DFT results

S-substitutional In in freestanding ML 1T-HfS₂ by rev-vdW-DF2 (remark: such values missed their lab check) -> (+2/+1) defect level above the top of the valence band 0.54 eV, (+2/+1) defect level below the bottom of the conduction band 0.68 eV, ε(+2/+1) vs. vacuum -5.98 eV